O vacancy near the interface of HfO2/SiO2 on Si(001) (model 2), 0.0 Å into the Si from interface 1, the upper (001) face of Si against SiO2
functional: HISS
remark: one site in one model; shallow levels aren't counted
stable charge across the gap of Si: 0.00 e

an O vacancy with added NH near the interface of SiO2 on Si(001) (model 2), 1.4 Å into the amorphous SiO2 from interface 1
functional: HSE
remark: one site in one model; shallow levels aren't counted
stable charge across the gap of Si: 0.00 e

O vacancy near the interface of Hf0.5Zr0.5O2/SiO2 on Si(001), 0.6 Å into the amorphous SiO2 from interface 2, the first interface of SiO2 with Hf0.5Zr0.5O2, at a site bonded to 2 Si
functional: HISS
remark: one site in one model; shallow levels aren't counted
stable charge across the gap of Si: 0.00 e